DFT results

Within r²SCAN+rVV10, a free-standing HfO₂ slab (parent phase: polar orthorhombic Pca21, orientation: (011), cation layers: 8) ([001] polar axis, 1×2 in-plane cell, 3 OH⁻ per 74 Å² cell bound to the positive side, each balanced by one H⁺ bound to the negative side) (remark: the same calculation in HSE06 missed its lab check; it may have no barrier to the lower form; sensitive to the arrangement of H; only metastable; the k-mesh can miss a band edge) is found to have an ionisation energy (from the bulk band edge, polarization's positive face) of 8.17 eV and an ionisation energy (from the bulk band edge, polarization's negative face) of 5.94 eV. Within one-shot HSE06 on r²SCAN+rVV10 orbitals and geometries, a free-standing (100) film of 6 cation layers cut from polar orthorhombic (Pca21) ZrO2 (polar axis c, 1×2 cell, bare) (remark: this method missed its lab check; the k-mesh can miss a band edge) is found to have an ionisation energy (from the bulk band edge, mean of both faces) of 8.53 eV.